Simulation summary

PET-OMat-S (machine-learned potential) gives V2RhNi [P4/mmm] a lowest optical phonon at the zone centre (negative if imaginary) of 118.1 cm⁻¹.
PET-MAD-S 1.6+D3(BJ) (machine-learned potential) gives C3H5Cl5NNb [Pna21] a lowest optical phonon at the zone centre (negative if imaginary) of 23.25 cm⁻¹.
SevenNet-l3i5 (machine-learned potential) gives TiRuAl3 [P3m1] a lowest optical phonon at the zone centre (negative if imaginary) of 129.0 cm⁻¹.
MACE-MPA-0 (machine-learned potential) gives Hf2CoN2 [I4/mmm] a lowest optical phonon at the zone centre (negative if imaginary) of 97.17 cm⁻¹.
PET-OMat-S (machine-learned potential) gives TaV2CrN4 [R3m] a lowest optical phonon at the zone centre (negative if imaginary) of 103.6 cm⁻¹.
LDA gives MnPd2Ni [P4/mmm] (remark: not the ground state) a lowest optical phonon at the zone centre (negative if imaginary) of 102.8 cm⁻¹.
PET-OMat-S (machine-learned potential) gives MoIrSi [Pnma] a lowest optical phonon at the zone centre (negative if imaginary) of 98.97 cm⁻¹.
PET-OMat-S (machine-learned potential) predicts that CuNbO3 [R-3] has a lowest optical phonon at the zone centre (negative if imaginary) of 49.58 cm⁻¹.
PBEsol gives Sr3Al2Cd4 [C2/m] a lowest optical phonon at the zone centre (negative if imaginary) of 36.41 cm⁻¹.
PET-MAD-S 1.6 (machine-learned potential) gives Y4ZrN5 [I4/m] a lowest optical phonon at the zone centre (negative if imaginary) of 88.40 cm⁻¹.
PET-OMat-S (machine-learned potential) predicts that Cu2PbTe3 [Imm2] has a lowest optical phonon at the zone centre (negative if imaginary) of 30.05 cm⁻¹.
r2SCAN gives UFe2P2 [P4/nmm] (+1.5% (001) biaxial strain) (remark: doubtful) a lowest optical phonon at the zone centre (negative if imaginary) of -259.7 cm⁻¹.
HSE06 gives Ru3Pt2Ni [C2/m] a lowest optical phonon at the zone centre (negative if imaginary) of 103.6 cm⁻¹.
PET-OMAD-S (machine-learned potential) predicts that V2Ta3Nb2C7 [R3m] has a lowest optical phonon at the zone centre (negative if imaginary) of 64.36 cm⁻¹.
PBEsol predicts that Ir2PtNi [Cmcm] has a lowest optical phonon at the zone centre (negative if imaginary) of 96.84 cm⁻¹.
PET-OMat-S (machine-learned potential) predicts that Co6PtNi [C2/m] has a lowest optical phonon at the zone centre (negative if imaginary) of 107.6 cm⁻¹.